Formula, Space group, Case, Functional, Volume per atom [Å^3/atom]
InAlSe₂, #2, -, r2SCAN0, 28.2
TaNiGe2, P4/mmm, -, PET-OMat-S (machine-learned potential), 14.9
InAl₄SbAs₄, #44, "(001) biaxial strain, ε = +1.5%", AM05, 25.6
TiZr₃O₈, #121, -, PBEsol, 10.9
SiGe₄C, #156, 4.5 GPa, r²SCAN, 17.9
SnHg₄Se₄Te, #119, -, LDA, 30.8
CsRbCaH4, I4mm, -, PET-OMAD-S (machine-learned potential), 21.4
HgGa4P4Se, R3m, +1.5% biaxial strain in the (0001) plane, HSE06, 22.3